Ag2AuAl (P4/mmm) was studied in EAM (force field) (remark: doubtful: it relaxed to a cell whose proportions differ from the given one's by over 8%), where its bulk modulus B equals 118 GPa. Co$_{5}$AgCu (I4mm) was studied in EAM (force field), where its bulk modulus B equals 146 GPa.